Within r²SCAN+rVV10, an unsupported 2-cation-layer ZrO<sub>2</sub> (001) slab cleaved from the tetragonal P42/nmc phase (indexed on a 3.6 × 3.6 × 5.2 Å cell, in-plane lattice relaxed, with areas as cut, bare) (remark: not checked against measurements) is found to have a cation-plane spacing d(1–2), numbered from the outermost plane, mean of top and bottom of 2.415 Å.
an unsupported 5-cation-layer Hf<sub>0.5</sub>Zr<sub>0.5</sub>O<sub>2</sub> (111) slab cleaved from the monoclinic P21/c phase (Hf and Zr in alternate planes, at -3% biaxial strain, bare) was studied in r²SCAN+rVV10 (remark: not checked against measurements), where its interlayer spacing between cation layers 1 and 2 (numbered from the surface with the higher vacuum level) equals 2.892 Å, its interlayer spacing between cation layers 2 and 3 (numbered from the surface with the higher vacuum level) equals 2.925 Å, its interlayer spacing between cation layers 3 and 4 (numbered from the surface with the higher vacuum level) equals 2.922 Å and its interlayer spacing between cation layers 4 and 5 (numbered from the surface with the higher vacuum level) equals 2.895 Å.
Within r²SCAN+rVV10, an unsupported 6-cation-layer HfO<sub>2</sub> (001) slab cleaved from the tetragonal P42/nmc phase (indexed on a 3.6 × 3.6 × 5.2 Å cell, 2×1 cell, bare) (remark: not checked against measurements; it may have no barrier to the lower form; only metastable) is found to have a cation-plane spacing d(1–2), numbered from the outermost plane, mean of top and bottom of 2.661 Å, a cation-plane spacing d(2–3), numbered from the outermost plane, mean of top and bottom of 2.599 Å and a cation-plane spacing d(3–4), numbered from the outermost plane, mean of top and bottom of 2.597 Å.